DFT results

## Ba3As3P3N8O6 (P1)
DFT-PBEsol results
remark: doubtful: the cell isn't fully relaxed
longitudinal speed of sound in a polycrystal: 5.290 km/s
transverse speed of sound in a polycrystal: 2.978 km/s
elastic Debye temperature: 410.9 K

## intermetallic MgZrPdAg (F4̄3m)
SevenNet-0 (machine-learned potential) results
longitudinal speed of sound in a polycrystal: 4.306 km/s
transverse speed of sound in a polycrystal: 1.690 km/s
elastic Debye temperature: 215.9 K